* Zr4Hf4C4N [C2/m]: LDA (remark: doubtful: it includes the strain energy of another functional's geometry) formation enthalpy -1.0 eV per atom
* MnCrV3 [Cmcm]: r2SCAN+rVV10 formation enthalpy -0.1 eV per atom
* GaRh2La2 [Cmce]: vdW-DF2 (remark: doubtful: it includes the strain energy of another functional's geometry) formation enthalpy -0.7 eV per atom
* Co3Pd [I4/mmm]: PBEsol formation enthalpy 0.1 eV per atom
* CuAg [P4/nmm]: HSE06 (remark: doubtful: it includes the strain energy of another functional's geometry) formation enthalpy 0.0 eV per atom
* Ti3Rh2Pt2 [C2/m]: PBEsol formation enthalpy -0.8 eV per atom
* BiIn2NaI6 [R3]: MACE-MPA-0 (machine-learned potential) formation enthalpy -0.8 eV per atom
* Hf4ZrSe10 [C2/m]: rVV10 formation enthalpy -1.3 eV per atom
* ordered Mo0.375W0.625N [C2/m]: HSE06 (remark: doubtful: it includes the strain energy of another functional's geometry) formation enthalpy -0.2 eV per atom
* Sn3AgNi12 [P4/mmm]: MACE-MPA-0 (machine-learned potential) formation enthalpy -0.1 eV per atom
* La4Ni8AgAuSb6 [I-42m]: r2SCAN-L (remark: doubtful: it includes the strain energy of another functional's geometry) formation enthalpy -0.7 eV per atom
* Ca3S5O [Imm2]: PBEsol formation enthalpy -1.5 eV per atom